trigonal Nb2C (P-3m1)
functional: HSE
electronic DOS in a window of about ±0.2 eV centered on the Fermi energy: 0.231 states/eV per atom
mean magnitude of the group velocity on the Fermi surface: 3.886 10⁵ m/s

monoclinic C4H4Cl2HgN2O (P2_1/c), at 3 GPa
functional: HSE06+D3
first-shell C bond distance (max.): 1.363 Å
relative volume change: -14.37 %

triclinic C2H8BrNOGe (P-1), at 4.5 GPa
functional: HSE06+D3
lattice constant a: 5.525 Å
lattice constant b: 5.904 Å
unit-cell edge length c: 8.342 Å
mass per unit volume: 2.786 g/cm3
nearest-neighbor distance averaged over all atoms: 1.318 Å
⟨d_NN⟩ (Br site, 2-fold coordination): 2.470 Å

orthorhombic Mo4TaZr (Cmmm), strained +1.2% in shear between [010] and [001]
functional: EAM (force field)
energy relative to the unstrained structure: 0.742 meV per atom
shearing stress (τ): 1.183 GPa

cubic PtFeBa2O6 (Fm-3m), biaxially strained by +0.8% in the (110) plane
functional: GGA-PBEsol
electronic DOS in a window of about ±0.2 eV centered on the Fermi energy: 0.474 states/eV per atom
spin polarization near the Fermi level: -12.87 %
maximum local spin moment: 3.431 Bohr magnetons
energy relative to the unstrained structure: 1.205 meV per atom
mean in-plane stress (negative in compression): 2.158 GPa

orthorhombic ScYO3 (Pmn2_1)
functional: HSE
average electron effective mass: 0.68 m0

rhombohedral Al6Si5 (R-3c), [0001] axis strained uniaxially by +1%
functional: HSE
theoretical direct band gap: 1.311 eV
hole effective mass (harmonic mean over directions): 0.353 m0
energy relative to the unstrained structure: 0.950 meV per atom
σ_uniaxial (tensile > 0): 1.617 GPa

tetragonal ordered SnS0.4Se0.2Te0.4 (I4mm), fixed Ge5S2SeTe2 cell
functional: r²SCAN
nearest-neighbor distance averaged over all atoms: 2.810 Å
average first-shell bond length around the Sn site: 2.879 Å

rhombohedral ordered GaSe0.5S0.5 (R3m)
functional: rev-vdW-DF2
lowest optical-branch frequency at the BZ center (negative for an imaginary mode): 63.16 cm-1

ScZrRuIn (P4mm)
functional: GGA-PBEsol
formation energy: -0.55 eV/atom

tetragonal FeW4 (I4/m)
functional: r²SCAN
V/N: 15.2 A^3/atom

tetragonal SnNiCo2 (P4/mmm), fixed Co2NiGa cell
functional: PBEsol+SOC
net spin moment: 0.51 μB per atom

anti-La2O3-type Mg3N2, biaxially strained by +3% in the (11-20) plane
functional: BLYP
V/N: 12.5 A^3/atom

CaCu2Sn2 (Cmcm)
functional: GGA-PBEsol
remark: without LO-TO splitting
highest optical phonon frequency at Γ: 219 cm-1

monoclinic PdPtSi2 (P2_1/m), biaxially strained by -1% in the (100) plane
functional: GGA-PBEsol
V/N: 14.6 A^3/atom

triclinic C6H10N4O (P-1), at 1 GPa
functional: r²SCAN+D3(BJ)
remark: doubtful
hole effective mass (harmonic mean over directions): 4.313 m0

tetragonal ordered Mg3Ga0.5Al0.5 (P4/mmm)
functional: PET-OMAD-S (machine-learned potential)
remark: without LO-TO splitting
highest optical phonon frequency at Γ: 266 cm-1

tetragonal ordered Mo0.5W0.5Ir2Cd (P4/mmm)
functional: PET-OMat-S (machine-learned potential)
VRH shear modulus G: 94.73 GPa
E_Hill: 246.2 GPa
C11: 317.1 GPa
C12: 148.4 GPa
C13: 157.2 GPa
C33: 282.9 GPa

tetragonal Nb9Hf (P4/mmm)
functional: GGA-PBEsol
V/N: 17.8 A^3/atom

orthorhombic MnTlAgTe2 (F222)
functional: PBEsol+DMFT
theoretical band gap E_g: 0.83 eV

cubic AuS (Fm-3m)
functional: LDA
remark: doubtful
energy difference ΔE with respect to the P21/c phase: 83.22 meV per atom

orthorhombic ordered Cd0.25Mg0.75S (Pmm2)
functional: HSE
theoretical band gap E_g: 3.63 eV

monoclinic C2H12Ga2N2 (P2_1/c), at 2 GPa
functional: HSE06+D3(BJ)
V/N: 8.3 A^3/atom

Ra2Sr2SiGe (P-4m2)
functional: AK13
theoretical direct band gap: 1.503 eV

hexagonal ordered Cs2NaSb0.5P0.5 (P-6m2)
functional: GGA-PBEsol
average electron effective mass: 0.16 m0

monoclinic PtPd4Mn (C2/m), biaxially strained by +3% in the (001) plane
functional: PBEsol+SOC
net spin moment: 0.00 μB per atom

white tin (Sn), strained +2.25% in shear between [110] and [001]
functional: GFN1-xTB (tight binding)
energy relative to the unstrained structure: -0.202 meV per atom
shearing stress (τ): -0.205 GPa

cubic ZnKRbS (F-43m)
functional: MS-B86bl
hole effective mass (harmonic mean over directions): 0.844 m0

trigonal ordered In0.25Ga0.75P0.75Sb0.25 (P3m1)
functional: r²SCAN
bulk modulus: 70 GPa

monoclinic ZrSe3 (P2_1/m), [001] axis strained uniaxially by -0.8%
functional: LDA
theoretical direct band gap: 0.609 eV

hexagonal ordered Zr1.5Ti1.5Ga (P-6m2), fixed Zr3Ti3Sn2 cell
functional: HSE
theoretical band gap E_g: 0.00 eV

orthorhombic Nb2SbO7F (Cmmm), biaxially strained by +1.5% in the (001) plane
functional: r²SCAN
hole effective mass (harmonic mean over directions): 2.296 m0
energy relative to the unstrained structure: 8.738 meV per atom
mean in-plane stress (negative in compression): 7.958 GPa